DFT results

With DFT-r2SCAN, we obtain for monoclinic La2YNpO8 (P2/m, monoclinic) a shortest Np–O bond length of 2.02 Å, a shortest Y–O bond length of 2.27 Å and a shortest La–O bond length of 2.34 Å.
With DFT-r2SCAN, we obtain for LaMg4Cu2 (P42/mnm) a shortest Mg–Cu bond length of 2.67 Å and a shortest La–Cu bond length of 3.09 Å.